Simulation summary

At the RPBE//r2SCAN+rVV10 level, the reaction O-SiHCl2* + H2O2 → O-SiCl2(OH)* + H2O (oxidant's insertion; following O-H* + SiHCl3 → O-SiHCl2* + HCl; the grafted Si is bonded to one O of the surface) on α-cristobalite SiO2(101) with 4.9 single silanols per nm² (1.63 nm² cell) (remark: not checked against measurements) shows an adsorption energy before reaction (negative if bound) of -0.29 eV, a reaction energy (from the separated reactants to the separated products) of -4.43 eV, a reaction energy (from the separated reactants to the adsorbed products, before desorption) of -4.44 eV and a desorption energy of the gaseous product of 0.01 eV.
According to ωB97X-D3(BJ), the gas-phase ligand exchange Al(C2H5)2(CH3) + Al(CH3)3 → Al(C2H5)(CH3)2 + Al(C2H5)(CH3)2 has a Al-C distance (reacting bond in the first reactant) of 1.96 Å, a Al-C Mayer bond order (reacting bond in the first reactant) of 1.02, a Hirshfeld charge on the Al in the first reactant of 0.58 e, a Al-C distance (reacting bond in the second reactant) of 1.96 Å, a Al-C Mayer bond order (reacting bond in the second reactant) of 1.05 and a Hirshfeld charge on the Al in the second reactant of 0.59 e.
According to rev-vdW-DF2//r2SCAN+rVV10, the ligand transfer F* + HCl → Cl* + HF, which hands Cl to a top Sc atom (originally bonded to 6 F) on ScF3(100) at its sixfold site (1.62 nm² cell) (remark: not checked against measurements) has an adsorption energy before reaction (negative if bound) of -0.24 eV, a reaction energy (from the separated reactants to the separated products) of 0.21 eV, a reaction energy (from the separated reactants to the adsorbed products, before desorption) of -0.91 eV, a desorption energy of the gaseous product of 1.13 eV and a reaction energy (from the separated reactants to the separated products, in the surface's lowest form found) of 0.13 eV.
According to r2SCAN+rVV10, the reaction Si-CH3 + HBr → Si-Br + CH4 of one molecule with one Si-CH3 bond in porous OSG (SiCOH) with CH3/Si = 2/3 (Si₂₇C₁₈O₄₅H₅₄ cell) (for a single bond of 1.84 Å chosen as representative, the attacked Si having 3 O and 1 C nearest neighbours and the leaving C having 3 H and 1 Si at 110°, 110° and 112° to the bond, molecule adjacent prior to reaction) (remark: the glass is a bond-switching model) has a Bader charge of the attacked Si of 3.16 e, a Bader charge of the leaving C of -0.73 e, a Bader charge of the molecule's Br of -0.22 e and a Bader charge of the transferred H of 0.21 e.
At the PBEsol ΔSCF on HSE06 geometries level, an O atom (bonded to 3 Si at 1.75 to 1.80 Å; 4.4 Å from the defect's centre; 2.8 Å into the amorphous SiO2 from the interface) at an O vacancy (charge +2; 5.4 Å into the amorphous SiO2 from the interface) in a stack of SiO2 on 4H-SiC(1-100) (remark: atoms' shifts narrowly missed their lab check; one small model of the interface) shows a core-level O 1s binding-energy shift (relative to the same atom without the defect) of 3.05 eV, an initial-state part of the O 1s shift (relative to the same atom without the defect) of 3.44 eV and a final-state (screening) part of the O 1s shift (relative to the same atom without the defect) of -0.39 eV.
According to rev-vdW-DF2, Ir(CH2CHCHCH2)Cp adsorbed on Ir(111) precovered with 5.6 NH per nm² (1.61 nm² cell) (remark: the layer has a lower arrangement that the search missed; the search may have missed a lower arrangement of the layer) has a longest Ir-C bond length within the adsorbate of 2.26 Å and a longest C-C bond length within the adsorbate of 1.44 Å.
According to r2SCAN ΔSCF on r2SCAN+rVV10 geometries, an O atom (in C9H21O3Ti; bonded to C and Ti; one of 2 alike) of the adsorbed product of the step O-H* + Ti(OiPr)4 → O-Ti(OiPr)3* + iPrOH on hydroxylated (0001) slab of wurtzite ZnO (bridging OH: 5.6 nm⁻²) (θ = 0.92 nm⁻²) (remark: its lab check passed, but had no case like this; the slab has an unscreened polarization field; the slab's own field lowers the top's lines by roughly 0.2 eV against the substrate's; the product may have lower forms) has a core-level O 1s binding energy (from the vacuum level of the adsorbate-free surface, calibrated to one measured line) of 533.32 eV, a core-level O 1s binding-energy shift (relative to the substrate's own line) of 0.04 eV and an initial-state part of the O 1s shift (relative to the substrate's own line) of -0.79 eV.
According to DFT (r2SCAN), an isolated 1.26 nm thick (001) slab of IrSi (Pnma) (atomic layers: 16, termination: Si on Ir (both surfaces), as-cut outer layer spacing: 0.89 Å) (remark: not checked against measurements) has an excess energy over the bulk crystal (0 K) of 0.337 eV/atom and an excess energy per nominal surface area (0 K) of 2.39 J/m².
At the LAK on r2SCAN geometries level, a Zn atom (bonded to 4 O; 2.34 Å from the defect) at two interstitial H from a split H2 (charge 0; as one H on metal and a hydroxyl; the metals nearest to either H are Zn at 1.6 Å, Zn at 2.3 Å, Zn at 2.4 Å, Zn at 2.4 Å and Zn at 2.6 Å) in indium zinc oxide (amorphous, 1 In per 3 Zn) (remark: such values missed their lab check; a learned potential made the glass) shows a quadrupole coupling C_Q of ⁶⁷Zn of 26.2 MHz.
At the r2SCAN+rVV10 level, the system of one P atom and a single unsupported 1H-WS₂ sheet without defects (at a site where it displaces an atom of the sheet) (remark: bonds of the sheet break open) shows a distance from the sheet's mid-plane of 1.55 Å, a lateral distance from the defect's centre of 1.78 Å, a shortest distance from the guest P to the sheet's S of 1.94 Å and a shortest distance from the guest P to the sheet's W of 2.41 Å.
According to ωB97M-V//ωB97X-D3(BJ), the gas-phase dissociative electron attachment e⁻ + MnCp(CO)2(OH2) → MnCp(CO)2⁻ + H2O (remark: not checked against measurements; the double hybrid and the other functionals disagree) has a thermochemical threshold energy at 0 K of -0.65 eV.
At the RPBE//r2SCAN+rVV10 level, the reaction Al* + 3 F* + 3 C2H6(g) → Al vacancy + Al(C2H5)3(g) + 3 HF(g) at a top Al atom (originally bonded to 5 F) on α-AlF3(11-20) (1.39 nm² cell) (remark: r2SCAN+rVV10 missed its lab check on which materials etch) shows an overall reaction energy per atom removed of 8.23 eV.
At the hybrid DFT (HSE06) level, substitutional Pd on the Zr site (Pd_{Zr}) in baddeleyite (ZrO₂) (total magnetic moment 1 μB for q = -1 and 0 μB for q = -2, metastable configuration at q = -2) (remark: a lower electronic state was found; such barriers missed their lab check, and real ones can be far lower) shows a classical capture barrier from the configuration-coordinate curves (electron capture at charge -1) of 0.31 eV and a Marcus capture barrier (electron capture at charge -1) of 0.28 eV.
According to HSE06 (partly with r2SCAN force constants) + T-matrix and Boltzmann transport, substitutional Cu on the C site (Cu_{C}) in 3C-SiC (F4̄3m) (q = +2, S = 1/2, n_def = 1 × 10²⁰ cm⁻³, no scattering by free electrons or holes) (remark: the same calculation in r2SCAN missed its lab check on dopants that give free carriers; the defect's scattering is probably a little low; leaves out scattering by the defect's spin or reorientation; may not be converged in the phonon mesh; rough, as its electronic state depends on the k-points) has a lattice thermal conductivity at 300 K (free paths limited by boundaries to 20 nm) of 27.5 W/(m K), a lattice thermal conductivity at 300 K (free paths limited by boundaries to 100 nm) of 53.5 W/(m K) and a lattice thermal conductivity at 300 K (free paths limited by boundaries to 1000 nm) of 76.9 W/(m K).
At the HSE06-D3(BJ)//r2SCAN+rVV10 level, the reaction Zr(CH3COO)* + F* + CH3COOH(g) → Zr(CH3COO)2* + HF(g) at the added Zr atom (originally bonded to 6 F) on β-ZrF4(100) with one added ZrF4 unit (1.54 nm² cell) (remark: not checked against measurements) shows a reaction energy of the ligand's uptake of -0.35 eV.
According to G0W0@ωB97X-D3(BJ)//ωB97X-D3(BJ), gaseous In(dmp) (name: (3-dimethylaminopropyl)indium) (remark: not checked against measurements) has a binding energy of occupied level 2 (counted from the highest, with levels of like energy grouped) of 9.0 eV, a binding energy of occupied level 3 (counted from the highest, with levels of like energy grouped) of 11.1 eV, a binding energy of occupied level 4 (counted from the highest, with levels of like energy grouped) of 11.6 eV, a binding energy of occupied level 5 (counted from the highest, with levels of like energy grouped) of 11.9 eV, a binding energy of occupied level 6 (counted from the highest, with levels of like energy grouped) of 12.9 eV and a binding energy of occupied level 7 (counted from the highest, with levels of like energy grouped) of 13.1 eV.
At the DFT (r2SCAN) level, substitutional O on the C site at the interstitial-type Frank partial dislocation in C (Fd3̄m) (Burgers vector 1/3⟨111⟩, line along ⟨110⟩, fault plane (111), core structure: 5/7 ring, with every atom fourfold, one defect per 10.1 Å of line) shows a distance from O to its nearest atom (in the bulk, charge 0) of 1.42 Å, a Löwdin charge of O (in the bulk, charge 0) of -0.28 e and a relaxation volume (in the bulk, charge 0) of 4.3 Å³.
At the BEEF-vdW on rev-vdW-DF2 geometries level, an ordered monolayer of the phosphonic acid C7H9O3P (R-PO(OH)2 → RPO3H* + ½ H2, R = benzyl) on clean Al(111) (remark: not checked against measurements; a thicker slab binds a little more weakly; a small difference, which magnifies errors) shows a reaction energy per added molecule (on going from 3.63 to 4.15 per nm², negative if favourable) of -1.6 eV and a reaction energy per added molecule (on going from 4.15 to 4.84 per nm², negative if favourable) of -0.3 eV.
At the transition-state theory on rev-vdW-DF2//r2SCAN+rVV10 level, the reaction Si-H* + InCl3 → Si-InCl2* + HCl (ligand exchange on a hydrogen-ended surface) on Si(100)-(2×1), with one H on each dimer atom (1.18 nm² cell) (remark: not checked against measurements; a higher saddle may lie on the way; other bonds change too) shows a log10 of the rate constant of crossing the barrier in s⁻¹ (from the adsorbed state, 300 °C) of 5.3 and a log10 of the rate constant of crossing the barrier in s⁻¹ (from the adsorbed state, 400 °C) of 6.5.
At the DD-PBE0 on HSE06 geometries level, a Fe–N defect pair (Fe_{Ga}–Nᵢ) in α-GaN (charge 0, spin 2, about Cs symmetry, nucleus: N with 3 Ga at 1.92 to 1.95 Å and 1 Fe at 1.99 Å, 1.99 Å from the atom with the most spin, mean of 2 alike) shows an isotropic ¹⁴N hyperfine coupling a of 5.03 MHz, an axial ¹⁴N hyperfine coupling b (A∥ = a + 2b) of 0.92 MHz, a quadrupole coupling eQVzz/h of ¹⁴N of -0.67 MHz and a net spin on the atom (in its Voronoi cell) of 0.118 electrons.
At the DFT (r2SCAN) level, the 13 O atoms (those within 4 Å of the defect) at an O vacancy (charge 0; the missing O was bonded to 2 Ga and 1 Zn; nearest metals Ga at 1.5 Å, Ga at 1.6 Å, Zn at 2.7 Å, Ga at 3.0 Å and Ga at 3.5 Å) in amorphous In-Ga-Zn oxide (In:Ga:Zn = 1:4:1) (remark: not checked against measurements; a learned potential made the glass) shows a mean initial-state O 1s binding-energy shift (relative to the same atoms without the defect) of 0.24 eV.
At the r2SCAN+rVV10 level, the reaction Al-O + H2 → Al-H + H-O of one molecule with one Al-O bond in LaAlO₃ in non-crystalline form (for one 1.78 Å Al–O bond chosen for a low-energy transition state, attacked Al bonded to 4 O, leaving O bonded to 3 Al and 1 La at 91°, 92° and 175° to that bond) (remark: not checked against measurements; a learned potential made the glass; the search is unsure in glasses with a metal) shows an energy of the molecule beside the bond before it reacts (relative to the free gas and the empty glass) of -0.02 eV.
At the DFT (PBEsol) level, the band of the skeletal bend at N bonded to two C and two Ru (mixed with the motion of the slab's own bonds; the 3rd highest in wavenumber of 3 such; one mode per cell) at the reacting site after the step Ti(NMe2)4 → Ti(NMe2)3* + NMe2* on p(2×2)-O on Ru(0001) at a quarter monolayer in hcp hollows (computational cell 1.0 nm² in area) (remark: such values missed their lab check in r2SCAN+rVV10; the product may have lower forms) shows a harmonic wavenumber of 307 cm-1.
According to harmonic transition-state theory on r2SCAN+rVV10//rev-vdW-DF2, dissociation of adsorbed MoO₂Cl₂ into MoOCl₂* and O* on Si-terminated MoSi₂(112) (tetragonal phase) bearing 6.5 CH₃ per nm² (slab area 1.24 × 10⁻¹⁴ cm² per cell) (remark: the same calculation in rev-vdW-DF2 missed its lab check on clean surfaces' barriers; the surface itself rearranges; the layer rearranges into a higher form than its reference, and a lower one may exist; it may split as it lands; the layer has a lower arrangement that the search missed; may include a further rebuilding of the surface; may be too fast, as any rise to the separated fragments isn't counted) has a log10 of the forward rate constant in s⁻¹ (200 °C) of 6.7, a log10 of the forward rate constant in s⁻¹ (300 °C) of 7.8 and a log10 of the forward rate constant in s⁻¹ (400 °C) of 8.6.
At the r2SCAN molecular dynamics level, the recoil ejection of SO2 from the surface of oxygen-modified monolayer MoS₂ with 11.5 O per nm² (2.747 eV center-of-mass recoil of SO₂ along the outward normal, with its S atom 3.55 Å below the highest atom and 2 S-O bonds to the substrate, cell area 1.40 nm², T = 0 K, one trajectory) (remark: may be off, as the trajectory didn't conserve energy well) shows a gain in potential energy (at 377.03 fs) of 1.99 eV.
According to LAK on r2SCAN geometries, an O atom (bonded to 2 In and 2 Zn; 3.86 Å from the defect) at an O vacancy holding two H (charge 0; as two H on metals; the missing O was bonded to 3 In and 1 Zn; nearest metals Zn at 1.9 Å, In at 2.1 Å, In at 2.2 Å, In at 2.8 Å and In at 3.0 Å) in indium zinc oxide (amorphous, 1 In per 1 Zn) (remark: such values missed their lab check; a learned potential made the glass) has a quadrupole coupling C_Q of ¹⁷O of 4.43 MHz.
At the HSE06 on r2SCAN geometries level, an O atom (bonded to 1 In and 3 Zn; 3.13 Å from the defect) at interstitial H (charge -1; as H on metal; nearest metals Zn at 1.8 Å, In at 1.9 Å, Zn at 2.3 Å, Zn at 2.9 Å and In at 3.5 Å) in amorphous In-Zn oxide (In:Zn = 2:1) (remark: such values missed their lab check; a learned potential made the glass; usually not the lowest form at this charge) shows a quadrupole coupling C_Q of ¹⁷O of 2.21 MHz.
At the RPBE level, an ordered alloy with Te on 1 of 16 W sites in W (Im-3m) (neutral W15Te cell of symmetry Pm-3m) shows a mean lattice constant a (of the host's cell) of 3.212 Å.
At the HISS level, a regular Si atom (as a self-trapping site) near the interface of HfO2/SiO2 on Si(110) (2.4 Å inside amorphous SiO₂ from interface 1 between SiO₂ and the upper (110) surface of Si, 4-fold O-coordinated site) (remark: one site in one model; shallow levels aren't counted) shows a stable charge across the gap of Si of 0.00 e.
According to r2SCAN + T-matrix and Boltzmann transport, interstitial B (Bᵢ) in zinc-blende InAs (charge state +1, free-carrier scattering neglected) (remark: this method missed its lab check on dopants that give free carriers; the defect's scattering is probably a little low; the host's gap nearly or wholly closes in this functional) has a lattice thermal conductivity at 300 K (1e17 defects/cm³) of 24.0 W/(m K), a lattice thermal conductivity at 300 K (1e18 defects/cm³) of 23.0 W/(m K), a lattice thermal conductivity at 300 K (1e19 defects/cm³) of 18.1 W/(m K), a lattice thermal conductivity at 300 K (1e20 defects/cm³) of 10.4 W/(m K) and a lattice thermal conductivity at 300 K (1e21 defects/cm³) of 4.77 W/(m K).
At the HSE06 on r2SCAN+rVV10 geometries level, ZrO₂ (polar orthorhombic Pca2₁) doped with Er on 6.25% of the cation sublattice and charge-balanced by vacancies on 1.56% of O sites (epitaxial constraint: polar phase (001), biaxial strain 0%, orientation of lowest energy for this phase, 1 SQS, Zr₃₀Er₂O₆₃) (remark: not checked against measurements; 4f levels left out) shows a highest filled level relative to the polar Pca21 film's (aligned at the anions) of 0.00 eV and a lowest empty level relative to the polar Pca21 film's (aligned at the anions) of 0.00 eV.
According to r2SCAN-D4//ωB97X-D3(BJ), the reactant complex of the gas-phase reaction Hf(CH3O)3Cp + SiH(OSiH3)3 → Hf(Si(OSiH3)3)(CH3O)3 + CpH (singlet; second reactant: a molecular model of a hydride; surface modeled: silica) (remark: not checked against measurements) has an enthalpy at 298 K relative to the separated reactants of -48.4 kJ/mol.